CrP in P63/mmc, (11-20) surface, 4.5 Å film / DFT (LDA) (remark: doubtful) / surface energy per unit area: 2.43 J m⁻²
zirconium dodecaboride (ZrB₁₂) in Fm3̄m, (001) slab, t_film = 7.4 Å / DFT-PBE / average DOS within approximately ±0.2 eV of the Fermi level: 0.227 states/eV per atom
Ni₃Au₂(101̄1) in R3̄m, t_film = 4.7 Å / DFT-PBEsol / surface energy per unit area: 1.54 J m⁻²
Cu₂Al₃(010) in C2/m, t_film = 13.1 Å / DFT-PBEsol / WF: 4.14 eV
Heusler LiPd₂Ga in Fm3̄m, neutral vacancy on the Pd sublattice (V(Pd)), calculated in a cell of 32 atoms / DFT-PBEsol / average displacement of first-nearest-neighbor atoms away from the defect site: -0.112 Å / maximum change in position of a host atom: 0.176 Å
γ-tellurium(IV) oxide(010), t_film = 10.2 Å / HSE06@PBE / VBM depth below vacuum: 6.70 eV
TaMo₄(0001) in R3̄m, t_film = 4.6 Å / DFT-PBEsol / surface energy per unit area: 3.16 J m⁻²
hcp osmium, substitutional Co (Co(Os)), 1 of 36 replaced / PBE+rVV10L (remark: doubtful: it includes the strain energy of another functional's geometry) / substitution energy: 0.38 eV
TiRuTe(110) in F4̄3m, t_film = 6.4 Å / WC / electron affinity χ: 3.93 eV
Cu4Zn in I4/m, (110) surface, 12.3 Å film / DFT-PBE / average DOS within approximately ±0.2 eV of the Fermi level: 0.317 states/eV per atom
FeCoB₂(010) in Amm2, t_film = 5.7 Å / DFT-PBE / mean distance to the closest neighbouring atom: 1.923 Å / slab thickness between the outermost nuclei: 4.264 Å / smallest interatomic separation: 1.769 Å
InVC₂ in P6₃mc / DFT-PBEsol / B0: 147 GPa
fcc metallic silver(001), t_film = 12.2 Å / vdW-DF / WF: 4.13 eV; vs experimental value: work function = 4.64 eV (fcc, single crystal, (001) face)
FeNiN in P4/mmm, neutral vacancy on the Ni sublattice (V(Ni)), vs. pure elements, 24 atoms/cell / DFT-r2SCAN (remark: doubtful: it includes the strain energy of another functional's geometry) / formation energy: 0.82 eV
Ni2PdSb4 in C2/m, (001) surface, 15.9 Å film / PET-OMat-S (machine-learned potential) / surface energy per unit area: 0.44 J m⁻²
ScNi₆C₂Te₂ in Pm / DFT-PBEsol / average bond length from Te to its 4 closest atoms: 2.550 Å